Calculated properties

orthorhombic Y4SiCSb in Cmcm by r²SCAN → calculated Eg (with SOC) 0.00 eV
Sr2CaSnO in P4/mmm by HSE → calculated Eg (with SOC) 0.00 eV
tetragonal SrIrPtGa2 in P4/nmm by r²SCAN → calculated Eg (with SOC) 0.00 eV
Ac4NiRhBr2 in P2/m by r2SCAN+rVV10 → calculated Eg (with SOC) 0.00 eV
Ni6PtCu2 in C2/m by r²SCAN → calculated Eg (with SOC) 0.00 eV
tetragonal Ca2Au3Zn5 in P-4m2 by r²SCAN → calculated Eg (with SOC) 0.00 eV
ScIr2Ga in Fm-3m by r²SCAN → calculated Eg (with SOC) 0.00 eV
tetragonal RbMgInBi2 in I-4m2 by HSE → calculated Eg (with SOC) 0.06 eV
Hf2Ni3Pt3 in Pmmm by r²SCAN → calculated Eg (with SOC) 0.00 eV
Y6CTe3Se2 in C2/m by HSE → calculated Eg (with SOC) 0.00 eV
Au2SiTe4 in I-42m by r2SCAN+rVV10 → calculated Eg (with SOC) 0.00 eV
rhombohedral K8HBr3Cl4 in R-3m by HSE → calculated Eg (with SOC) 4.63 eV
orthorhombic ZrPd4Sn in Cmmm by r²SCAN → calculated Eg (with SOC) 0.00 eV
orthorhombic Ba3Ta2O7 in Cmmm by r2SCAN+rVV10 → calculated Eg (with SOC) 0.00 eV
InBi in Immm by HSE → calculated Eg (with SOC) 0.00 eV
Y6Mg5Au in Cmmm by r²SCAN → calculated Eg (with SOC) 0.00 eV